First-principles data

## Y₄Cd₄AlGa₃ in Imm2
r²SCAN results
density ρ: 6.409 g/cm3
nearest-neighbor distance averaged over all atoms: 2.838 angstrom
unit-cell edge length a: 4.616 angstrom
length of lattice vector b: 14.58 angstrom
unit cell dimension c: 8.020 angstrom
average distance d_avg from Al to the 3 nearest atoms: 2.664 angstrom

## Zr5Ta3C4 in Cm
r²SCAN results
density ρ: 9.124 g/cm3
nearest-neighbor distance averaged over all atoms: 2.196 angstrom
unit-cell edge length a: 11.24 angstrom
length of lattice vector b: 6.525 angstrom
unit cell dimension c: 5.451 angstrom
cell angle beta (conventional cell): 107.6 degrees

## SrCaRuCuZn₆ in Cm
r²SCAN results
density ρ: 5.669 g/cm3
nearest-neighbor distance averaged over all atoms: 2.532 angstrom
unit-cell edge length a: 10.97 angstrom
length of lattice vector b: 6.366 angstrom
unit cell dimension c: 6.796 angstrom
cell angle beta (conventional cell): 122.3 degrees

## Pd₆Pt₂ZnCd₃ in I4mm
r²SCAN results
density ρ: 12.57 g/cm3
nearest-neighbor distance averaged over all atoms: 2.744 angstrom
unit-cell edge length a: 4.117 angstrom
unit cell dimension c: 22.30 angstrom
average distance d_avg from Zn to the 12 nearest atoms: 2.781 angstrom
average distance d_avg from Cd to the 12 nearest atoms: 2.828 angstrom